First-principles data

Mo(s) formation from MoCl₄(g) and 2 CH₃OH(g) with 2 HCHO(g) and 4 HCl(g) as by-products was studied in rev-vdW-DF2 (remark: this method missed its lab check, putting depositions too far uphill), where its reaction energy (electronic) equals 2.79 eV, its ΔrG at 200 °C, pi = 1 bar for every gas equals 0.51 eV, its ΔrG at 300 °C, pi = 1 bar for every gas equals 0.14 eV and its ΔrG at 400 °C, pi = 1 bar for every gas equals -0.23 eV. the reaction Ru(MeCp)2(g) + 5/2 (CH3)3CNH2(g) → Ru(s) + 39/4 C2H4(g) + 5/2 HCN(g) was studied in r²SCAN+rVV10//rev-vdW-DF2 (remark: this method missed its lab check, putting depositions too far uphill), where its reaction energy (electronic) equals 12.71 eV, its ΔrG at 200 °C, pi = 1 bar for every gas equals 4.81 eV, its ΔrG at 300 °C, pi = 1 bar for every gas equals 3.35 eV and its ΔrG at 400 °C, pi = 1 bar for every gas equals 1.92 eV. Within optB88-vdW//rev-vdW-DF2, the reaction Rh(CH2CHCHCH2)Cp(g) + 19 O3(g) → Rh(s) + 9 CO2(g) + 9/2 H2(g) + 19 O2(g) + H2O(g) (remark: this method missed its lab check, putting depositions too far uphill) is found to have a reaction energy (electronic) of -65.28 eV, a ΔrG at 200 °C, pi = 1 bar for every gas of -74.49 eV, a ΔrG at 300 °C, pi = 1 bar for every gas of -76.32 eV and a ΔrG at 400 °C, pi = 1 bar for every gas of -78.13 eV.